Simulation summary

crystal	space group	theory	result
rhombohedral Zr$_{2}$PdAl$_{3}$	R-3m	DFT-r2SCAN	number of 4d electrons per zirconium atom in filled states 3.1; zirconium 4d band centre (filled states only, Fermi level at zero) -1.70 eV; number of 4d electrons per palladium atom in filled states 9.3; palladium 4d band centre (filled states only, Fermi level at zero) -3.88 eV; number of 3p electrons per aluminum atom in filled states 2.3; aluminum 3p band centre (filled states only, Fermi level at zero) -3.22 eV
tetragonal Mn$_{3}$Co	P4/mmm	DFT-r2SCAN	number of 3d electrons per manganese atom in filled states 5.6; manganese 3d band centre (filled states only, Fermi level at zero) -3.11 eV; number of 3d electrons per cobalt atom in filled states 7.9; cobalt 3d band centre (filled states only, Fermi level at zero) -2.17 eV